Computed values

According to r²SCAN, a Zn atom (bonded to 4 O; 2.53 Å from the defect) at interstitial H (charge -1; as a hydroxyl; nearest metals In at 2.4 Å, Zn at 2.5 Å, Ga at 2.6 Å, Zn at 2.9 Å and In at 3.0 Å) in glassy InGaZnO4 (remark: not checked against measurements; a learned potential made the glass; the structure isn't a minimum in HSE06; it may ionize in a larger cell; metals trap two of the electrons, and in HSE06 such forms are almost never as stable as charge +1; without the cell's charged background, about 0.2 eV higher per unit of positive charge; with the core hole its sign may differ) has a Zn 1s binding energy shift in the initial-state approximation, relative to the Zn mean in the pristine film of 0.01 eV and an initial-state Zn 1s core-level binding energy shift relative to the same atom in the defect-free structure of 0.22 eV.